- Cu7Ge [Fm-3m], neutral germanium-on-copper antisite defect (GeCu) (next to 12 Cu), 32-atom simulation cell, Ge-rich chemical potentials: OFR2 (remark: doubtful: it includes the strain energy of another functional's geometry) E_form 0.15 eV
- TiAuZnGa [Pmmm], neutral Au vacancy, 32-atom cell, from the pure elements: r2SCAN meta-GGA E_form 1.74 eV
- Sc3As2 (0 1 0) surface [Pnma], 3.9 Å thick film: GGA-PBEsol density of electronic states g(E) within roughly 0.2 eV on either side of the Fermi level 1.665 states/eV per atom
- BiHgBaRb [F-43m]: GGA-PBEsol bulk modulus B 23 GPa
- InAg4 [I4/m], substitutional lithium on the silver site (LiAg), x_Li = 25%: vdW-DF2 density of electronic states g(E) within roughly 0.4 eV on either side of the Fermi level 0.312 states/eV per atom
- NbBi2NaO6 (0 1 0) surface [P21/c], 6.0 Å thick film: HSE06 hybrid DFT calculated Eg (direct) 4.178 eV
- CuNiHfMg [F-43m]: r2SCAN meta-GGA density of electronic states g(E) within roughly 0.4 eV on either side of the Fermi level 0.616 states/eV per atom
- Au2Zn3Sn2 [P63/mmc], neutral O interstitial, 42-atom cell, from the pure elements: GGA-PBEsol E_form -1.55 eV